{"formula": "clean Cu(111)", "case": "reaction Ru(tmm)(CO)3 → Ru(CO)3* + tmm* (Ru(tmm)(CO)3 = tricarbonyl(trimethylenemethane)ruthenium) at a full inhibitor layer of benzenethiol (bound by PhSH → C6H5S* + ½ H2; 5.4 per nm²), 1.48 nm² supercell, gas pressure 10 Pa", "xc": "transition-state theory on rev-vdW-DF2//r2SCAN+rVV10", "remark": "not checked against measurements; a surface atom is drawn up, over an unknown barrier; from a constrained structure, not a true saddle; its electronic state is in doubt; with estimated vibrations", "log10 k_fwd (k_fwd in s⁻¹, adsorbed reactant) at 250 °C": -20.0}
{"formula": "amorphous Al2O3 with 7.2 OH per nm²", "case": "reaction MoCl5 → MoCl4* + Cl* at a full inhibitor layer of (dimethylamino)dimethyl(octyl)silane (bound by SiMe2(nOct)(NMe2) + H* → SiC10H23* + C2H7N; 2.7 per nm²), less one molecule per cell,, 1.11 nm² cell, gas at 10 Pa", "xc": "transition-state theory on optB88-vdW//r2SCAN+rVV10", "remark": "not checked against measurements; energies may be too low, as the slab itself rearranged; from a constrained structure, not a true saddle; one patch of a glass that a learned potential made; the slab has a lower form; the top may be a constrained point on the way into the layer; with estimated vibrations", "log10 k_fwd (k_fwd in s⁻¹, adsorbed reactant) at 400 °C": 9.5}
{"formula": "amorphous Si3N4 with 4.3 NH2 and 4.3 NH per 100 Å² of surface", "case": "reaction Ru(dmbd)(CO)3 → Ru(dmbd)(CO)2* + CO (Ru(dmbd)(CO)3 = tricarbonyl(2,3-dimethylbutadiene)ruthenium) at a full inhibitor layer of acetylacetone (enol) (bound by Hacac + NH2* → C5H7O2* + NH3; 3.4 per nm²), 1.16 nm² supercell, gas pressure 10 Pa", "xc": "transition-state theory on optB88-vdW//r2SCAN+rVV10", "remark": "not checked against measurements; a structure isn't fully relaxed; from a constrained structure, not a true saddle; its edge-sharing tetrahedra may be unusually reactive; one patch of a glass that a learned potential made; the slab has a lower form; with estimated vibrations", "log10 k_fwd (k_fwd in s⁻¹, adsorbed reactant) at 250 °C": -59.8}
{"formula": "clean Mo(110)", "case": "reaction Mo(NtBu)2(NMe2)2 → Mo(NtBu)2(NMe2)* + NMe2* (Mo(NtBu)2(NMe2)2 = bis(tert-butylimido)bis(dimethylamido)molybdenum) at a full inhibitor layer of aniline (bound by aniline → C6H6N* + ½ H2; 2.6 per nm²), less one molecule per cell,, 1.54 nm² supercell, gas pressure 10 Pa", "xc": "transition-state theory on rev-vdW-DF2//r2SCAN+rVV10", "remark": "not checked against measurements; an unconfirmed saddle; with estimated vibrations", "log10 k_fwd (k_fwd in s⁻¹, adsorbed reactant) at 250 °C": 5.7}
{"formula": "clean Pt(111)", "case": "reaction Ru(tmm)(CO)3 → C7H5O3Ru* + H* (by C-H scission; Ru(tmm)(CO)3 = tricarbonyl(trimethylenemethane)ruthenium) at a full inhibitor layer of acetylacetone (enol) (bound by Hacac → C5H7O2* + ½ H2; 2.4 per nm²), 1.67 nm² supercell, gas pressure 10 Pa", "xc": "transition-state theory on optB88-vdW//r2SCAN+rVV10", "remark": "not checked against measurements; with estimated vibrations", "log10 k_fwd (k_fwd in s⁻¹, adsorbed reactant) at 250 °C": -15.8}
{"formula": "Cu2O(100) with 5.6×10¹⁴ cm⁻² bridging OH (copper native oxide model)", "case": "reaction Ta(NMe2)5 → Ta(NMe2)4* + NMe2* (with further changes of bonds; Ta(NMe2)5 = pentakis(dimethylamido)tantalum), 1.43 nm² supercell, gas pressure 10 Pa", "xc": "transition-state theory on HSE06-D3(BJ)//r2SCAN+rVV10", "remark": "r2SCAN+rVV10 missed its lab check on sticking probabilities; the saddle may be that of another motion; with estimated vibrations", "log10 k_fwd (k_fwd in s⁻¹, adsorbed reactant) at 250 °C": 4.7}
{"formula": "clean Co(0001)", "case": "reaction Ru(EtCp)2 → Ru(EtCp)* + EtCp* (Ru(EtCp)2 = bis(ethylcyclopentadienyl)ruthenium) at a full inhibitor layer of butanal (bound by butanal → C4H7O* + ½ H2; 6.1 per nm²), less one molecule per cell,, 1.47 nm² supercell, gas pressure 10 Pa", "xc": "transition-state theory on rev-vdW-DF2//r2SCAN+rVV10", "remark": "not checked against measurements; from a constrained structure, not a true saddle; the inhibitors move aside, over an unknown barrier; the reference layer relaxed to a lower form; with estimated vibrations", "log10 k_fwd (k_fwd in s⁻¹, adsorbed reactant) at 250 °C": -56.6}
{"formula": "amorphous HfO2 with 6.7 OH per nm²", "case": "reaction O-H* + HfCp2Me2 → O-Hf(C5H5)Me2* + CpH (HfCp2Me2 = bis(cyclopentadienyl)dimethylhafnium), 1.19 nm² cell, gas at 10 Pa", "xc": "transition-state theory on HSE06-D3(BJ)//r2SCAN+rVV10", "remark": "r2SCAN+rVV10 missed its lab check on sticking probabilities; one patch of a glass that a learned potential made; with estimated vibrations", "log10 k_fwd (k_fwd in s⁻¹, adsorbed reactant) at 250 °C": -1.8}
{"formula": "bare W(110)", "case": "reaction [C11H19O2]* + HfCp(NMe2)3 → NMe2* + [C11H19O2]Hf(C5H5)(NMe2)2* (HfCp(NMe2)3 = (cyclopentadienyl)tris(dimethylamido)hafnium) at a full inhibitor layer of 2,2,6,6-tetramethyl-3,5-heptanedione (enol) (bound by Hthd → C11H19O2* + ½ H2; 1.3 per nm²), 1.48 nm² cell, gas at 10 Pa", "xc": "transition-state theory on rev-vdW-DF2//r2SCAN+rVV10", "remark": "not checked against measurements; from a constrained structure, not a true saddle; with estimated vibrations", "log10 k_fwd (k_fwd in s⁻¹, adsorbed reactant) at 250 °C": -49.9}
{"formula": "Cl-terminated Si0.5Ge0.5(100)-(2×1) (one Cl per dimer atom)", "case": "reaction Si2H6 → SiH2(SiH3)* + H* (opening one of the surface's Si-Ge bonds), 1.22 nm² supercell, gas pressure 10 Pa", "xc": "transition-state theory on HSE06-D3(BJ)//r2SCAN+rVV10", "remark": "r2SCAN+rVV10 missed its lab check on sticking probabilities; a lower path may exist; a lower, reacted state exists; one random arrangement of the alloy; with estimated vibrations", "log10 k_fwd (k_fwd in s⁻¹, adsorbed reactant) at 250 °C": -6.8}
{"formula": "bare TiN(100)", "case": "reaction Mo(C6H6)2 → C12H11Mo* + H* (by C-H scission, on the surface's metal atoms) at a full inhibitor layer of butanethiol (bound by BuSH → C4H9S* + ½ H2; 5.6 per nm²), 1.78 nm² cell, gas at 10 Pa", "xc": "transition-state theory on rev-vdW-DF2//r2SCAN+rVV10", "remark": "not checked against measurements; from a constrained structure, not a true saddle; its electronic state is in doubt; the inhibitors move aside, over an unknown barrier; the reference layer relaxed to a lower form; with estimated vibrations", "log10 k_fwd (k_fwd in s⁻¹, adsorbed reactant) at 250 °C": -55.1}
{"formula": "amorphous WO3 with an OH density of 4.1 nm⁻², as a model of native W oxide", "case": "reaction O-[C5H13O2Si]* + Ru(EtCp)2 → O-Ru(EtCp)* + [C5H13O2Si]EtCp (Ru(EtCp)2 = bis(ethylcyclopentadienyl)ruthenium) at a full inhibitor layer of trimethoxy(propyl)silane (bound by Si(nPr)(OMe)3 + H* → SiC5H13O2* + CH4O; 2.0 per nm²), less one molecule per cell,, 1.46 nm² supercell, gas pressure 10 Pa", "xc": "transition-state theory on optB88-vdW//r2SCAN+rVV10", "remark": "not checked against measurements; from a constrained structure, not a true saddle; one patch of a glass that a learned potential made; with estimated vibrations", "log10 k_fwd (k_fwd in s⁻¹, adsorbed reactant) at 250 °C": -38.1}